V_Si near the SiO2/Si0.75Ge0.25(001) interface (Si0.75Ge0.25 pseudomorphic to Si) (2.0 Å into the Si0.75Ge0.25 from interface 2, at a site bonded to 4 Si) was studied in DFT-HSE06 (remark: one site in one model; one charge is only metastable; the defect moves or rebonds away from this site; includes a wider rearrangement of the stack; not converged with the cell's size; this method missed its lab check), where its Fermi level position above the Si0.75Ge0.25 VBM where the stable charge state changes between -1 and -2 equals 1.15 eV, its Ec − E(-1/-2), Si0.75Ge0.25 equals -0.23 eV, its -1/-2 CTL referenced to the VBM of amorphous SiO2 equals 5.54 eV and its trap depth below the conduction band of amorphous SiO2, -1/-2 transition equals 1.93 eV.